{"compound": "NiSrGe2(100) surface", "space_group": "No. 65", "system": "6.2 Å slab", "method": "WC", "remark": "doubtful: it includes the strain energy of another functional's geometry", "surface energy γ [J m⁻²]": 1.1}
{"compound": "Ga3RuSr2(10-10) surface", "space_group": "No. 194", "system": "14.9 Å slab", "method": "BEEF-vdW", "remark": "doubtful: it includes the strain energy of another functional's geometry", "surface energy γ [J m⁻²]": 0.7}
{"compound": "TaPt2Pd", "space_group": "Pmmn", "system": "(001) surface, 14.5 Å film", "method": "OFR2", "remark": "doubtful: it includes the strain energy of another functional's geometry", "surface energy γ [J m⁻²]": 2.0}
{"compound": "LaYAg2", "space_group": "Fm-3m", "system": "(110) surface, 7.8 Å film", "method": "PET-MAD-S 1.6 (machine-learned potential)", "surface energy γ [J m⁻²]": 0.9}
{"compound": "Ag2TeI4", "space_group": "I4/m", "system": "(101) surface, 11.0 Å film", "method": "HSEsol", "remark": "doubtful: it includes the strain energy of another functional's geometry", "surface energy γ [J m⁻²]": 0.1}
{"compound": "Zn4BeS5(100) surface", "space_group": "No. 119", "system": "7.4 Å slab", "method": "PET-OMAD-S (machine-learned potential)", "surface energy γ [J m⁻²]": 0.5}
{"compound": "Ru2Rh3Pt4", "space_group": "C2/m", "system": "(001) surface, 11.6 Å film", "method": "mBEEF", "remark": "doubtful: it includes the strain energy of another functional's geometry", "surface energy γ [J m⁻²]": 2.0}
{"compound": "Al6Rh5Ru(001) surface", "space_group": "No. 71", "system": "12.6 Å slab", "method": "HSE06", "remark": "doubtful: it includes the strain energy of another functional's geometry", "surface energy γ [J m⁻²]": 2.3}